DFT results

Q: What does r2SCAN give for a Pb_{Ga} center (12-fold site) in ZrMnGa₅ [P4/mmm] (sublattice concentration 1/20)?
A: The near-Fermi-level density of states (DOS, window half-width ≈ 0.4 eV) is 0.437 states/eV per atom, the electron spin polarization in an energy window around EF is -11.53 % and the largest local spin magnetic moment μ_spin is 2.849 μ_B.

Task: estimate the PBEsol result for CrRh₃Pt₂ [Cm].
Answer: near-Fermi-level density of states (DOS, window half-width ≈ 0.4 eV) 1.308 states/eV per atom

Task: estimate the MN15-L result for CsNaCd2Sb2 [P-3m1].
Answer: near-Fermi-level density of states (DOS, window half-width ≈ 0.4 eV) 0.133 states/eV per atom

Task: estimate the HSE06 result for a Re_{W} center in W (tungsten) (sublattice concentration 1/32).
Answer: near-Fermi-level density of states (DOS, window half-width ≈ 0.4 eV) 0.382 states/eV per atom

Task: estimate the r2SCAN result for Ir₅RhSn₈ [P1].
Answer: near-Fermi-level density of states (DOS, window half-width ≈ 0.4 eV) 0.490 states/eV per atom and formation energy referenced to the C2/m phases of Rh₃Sn₄ and Ir₃Sn₄ -1.693 meV/atom

Task: estimate the HSE06 result for TaTi4C5 [I4/m].
Answer: near-Fermi-level density of states (DOS, window half-width ≈ 0.4 eV) 0.153 states/eV per atom

Task: estimate the PBEsol result for Sc substituting for Zr in Zr2IrCo [P4/mmm] (1 in 16) (remark: not the ground state).
Answer: near-Fermi-level density of states (DOS, window half-width ≈ 0.4 eV) 0.882 states/eV per atom, electron spin polarization in an energy window around EF -0.76 %, total magnetic moment per cell 9.65 μ_B and largest local spin magnetic moment μ_spin 1.192 μ_B

Q: What does PBEsol give for a Pb_{W} center in WP₂ (tungsten diphosphide) [Cmc2₁] (sublattice concentration 1/12)?
A: The near-Fermi-level density of states (DOS, window half-width ≈ 0.4 eV) is 0.271 states/eV per atom.

Q: What does rev-vdW-DF2 give for pyrite lithium superoxide?
A: The near-Fermi-level density of states (DOS, window half-width ≈ 0.4 eV) is 1.214 states/eV per atom.

Task: estimate the rev-vdW-DF2 result for a Pt_{Ni} center in TaNbNi [Fmmm] (sublattice concentration 1/12).
Answer: near-Fermi-level density of states (DOS, window half-width ≈ 0.4 eV) 0.989 states/eV per atom

Q: What does HISS give for Sr₂N₂Cl [C2/c]?
A: The near-Fermi-level density of states (DOS, window half-width ≈ 0.4 eV) is 0.135 states/eV per atom.

Q: What does r2SCAN give for Nb₃Mo₅CN₇ [Pm]?
A: The near-Fermi-level density of states (DOS, window half-width ≈ 0.4 eV) is 0.287 states/eV per atom.